At the r²SCAN level, cristobalite-like BPO4 shows a volumetric mass density of 2.79 g/cm³ and a cohesive energy of the solid of 5.97 eV per atom. Experiment gives it a density of 2.76 g/cm³ (high-cristobalite type, flotation).